First-principles data

* CsGeI3 (cesium triiodogermanate) [#62]: DFT-r2SCAN (remark: doubtful) E − E(P4/mbm) -4.53 meV/atom
* orthorhombic perovskite strontium hafnium oxide [#62]: DFT-PBE (remark: doubtful: it includes the strain energy of another functional's geometry) E − E(P4/mbm) -11.17 meV/atom